formula  space group  case  theory  remark  ²⁹Si Fermi contact term [MHz]  b(²⁹Si) (A∥ = a + 2b) [MHz]
3C-SiC  F-43m  Fe on Si's site, 3C polytype, charge -1, spin 5/2, about Td symmetry, nucleus: Si with 4 C at 1.88 to 1.89 Å, 4.35 Å from the atom with the most spin, mean of 6 alike  PBEsol on HSE06 geometries  the isotropic part lacks core polarization  -0.17  -0.15